crystal; space group; system; method; remark; result
amorphous Si3N4 with 4.3 NH2 and 4.3 NH per nm²; -; "reaction N-H* + Ru(EtCp)2 → N-Ru(EtCp)* + EtCpH (Ru(EtCp)2 = bis(ethylcyclopentadienyl)ruthenium) at a full inhibitor layer of trichloro(propyl)silane (bound by Si(nPr)Cl3 + H* → SiC3H7Cl2* + HCl; 2.6 per nm²), less one molecule per cell,, 1.16 nm² cell"; r2SCAN+rVV10; "not checked against measurements; its edge-sharing tetrahedra may be unusually reactive; one patch of a glass that a learned potential made; the slab has a lower form"; "apparent activation energy relative to the separated reactants 2.96 eV; E_a from the adsorbed state 3.71 eV; transition-state destabilization by the inhibitor (positive if raised), inhibited minus uninhibited surface at their respective best sites 1.34 eV; E(adsorbed products) − E(separated reactants) 2.14 eV; net reaction energy with reactants and products at infinite separation 2.31 eV"
underdense amorphous InGaZnO4 of density 5.53 g/cm³; -; O atom (bonded to 1 In, 1 Ga and 2 Zn at 1.80 to 2.29 Å), defect-free, melt-quenched sample 1; HSE06 on r2SCAN geometries; "such values missed their lab check; a learned potential made the glass; the sign means little, as η is near 1"; NQCC C_Q for ¹⁷O 2.43 MHz
interstitial H2 in a-In2O3; -; -; HSE06 (relaxed in HSE06); "a learned potential made the glass; not checked against measurements"; "standard deviation σ over sites neighbouring voids of the smallest energy barrier for H2 to reach another site in one jump in the 0 charge state 0.37 eV; SD across sites bordering voids of the minimum one-step dissociation barrier of H2 to M–H and OH (charge state 0) 0.03 eV"
perovskite CaTiO3:Nb,N (1 Nb_Ti + 1 N_O per 8 f.u.); -; lowest-energy config. found, stress = 0, SG P1, pseudocubic a ≤ b ≤ c; GGA-PBEsol; "not checked against measurements; functionals disagree on how polar it is; includes local shifts around the defects"; "mean Ti polar displacement along the a axis 0.029 Å; mean polar off-centring of titanium along the b axis 0.038 Å; average c-axis polar displacement of titanium atoms 0.067 Å"
methylated amorphous SiO2 (a model of SiOCH), with 2.8 Si-CH3 and 1.4 OH per nm²; -; "reaction O-H* + Ru(EtCp)(dmpd) → O-Ru(EtCp)* + Hdmpd (Ru(EtCp)(dmpd) = (2,4-dimethylpentadienyl)(ethylcyclopentadienyl)ruthenium) at a full inhibitor layer of butylphosphonic acid (bound by BuPO3H2 + OH* → PC4H10O3* + H2O; 0.7 per nm²), 1.45 nm² cell"; rev-vdW-DF2//r2SCAN+rVV10; "not checked against measurements; one patch of a glass that a learned potential made; the slab may have a lower form; the top may be a constrained point on the way into the layer"; "apparent activation energy relative to the separated reactants 1.39 eV; transition-state destabilization by the inhibitor (positive if raised), inhibited minus uninhibited surface at their respective best sites 0.91 eV"
otherwise Cl-terminated Si(001)-2×1; -; band of the Si-H stretch of SiH bonded to three Si (one mode per cell) at the reacting site after the step H2Se(g) → SeH* + H* (at the two atoms of one dimer (bare Si and bare Si)), cell area 2.4 nm²; GGA-PBEsol; the product may have lower forms; mean bond distance of the stretching bonds 1.502 Å
BN (boron nitride); F-43m, no. 216; nitrogen monovacancy (V_N), defect charge +3, concentration 1e20 cm⁻³, carrier-phonon scattering not included; r2SCAN + T-matrix and Boltzmann transport; "this method missed its lab check on dopants that give free carriers; the defect's scattering is probably a little low; a lower structure may have been missed; this charge state may not be the stable one"; "avg. phonon-defect relaxation rate 1/τ_def (f = 3 THz) 0.47 ns⁻¹; avg. phonon-defect relaxation rate 1/τ_def (f = 4 THz) 1.5 ns⁻¹; avg. phonon-defect relaxation rate 1/τ_def (f = 6 THz) 8.4 ns⁻¹; avg. phonon-defect relaxation rate 1/τ_def (f = 8 THz) 28 ns⁻¹; avg. phonon-defect relaxation rate 1/τ_def (f = 12 THz) 130 ns⁻¹; avg. phonon-defect relaxation rate 1/τ_def (f = 16 THz) 230 ns⁻¹"
(10-10) face of AlN with all outermost Al singly NH2-terminated and all outermost N singly H-terminated; -; "reaction N-AlMeCl* + NH2 → N-AlCl(CH2)* + NH3 (hydrogen abstraction by a radical; following N-H* + AlMe2Cl → N-AlMeCl* + CH4; the grafted Al is bonded to one N and one NH2 of the surface), 0.93 nm² supercell"; r2SCAN+rVV10; -; "E_HOMO − E_vac of the slab after the reaction step with any gaseous product removed -5.74 eV; E_LUMO − E_vac of the slab after reaction, with any gaseous byproduct removed -2.94 eV; net change over the step in the simulation cell's out-of-plane dipole (positive outwards, initial surface to final surface, any gas-phase product removed) 0.00 e Å"
gas-phase dissociation BCl2(OSiMe3)⁻ → BCl(OSiMe3) + Cl⁻; -; -; ωB97M-V//ωB97X-D3(BJ); "not checked against measurements; the ion is at best metastable; a dipole-bound anion wouldn't show in this basis"; dissociation energy at 0 K 1.36 eV
clean W(110) surface; -; "ZrCl4 adsorbed on a full inhibitor layer of (dimethylamino)trimethylsilane (bound by SiMe3(NMe2) → SiC5H14N* + ½ H2; 2.0 per nm²), 1.48 nm² supercell"; optB88-vdW//r2SCAN+rVV10; "not checked against measurements; the inhibitors move aside, over an unknown barrier"; E_ads of the molecule (negative = bound) -1.54 eV
GeH4 on an initially clean TiO2(101) surface, anatase polymorph; -; associative (non-dissociative) adsorption at 0.86 nm⁻²; r2SCAN+rVV10; -; "shortest adsorbate–surface H–Ti distance 2.30 Å; largest-magnitude change in Ge-H bond length on adsorption (signed) 0.017 Å"
gaseous TeOBr; -; name: bromooxotellurium; ωB97M-V//ωB97X-D3(BJ); a ground state's spin is unsure; "Te-centred 5p character of the orbital holding the additional electron in the structurally relaxed anion 56 %; O-centred 2p character of the orbital holding the additional electron in the structurally relaxed anion 38 %; RMS radius of the excess-electron orbital in the relaxed anion 1.8 Å"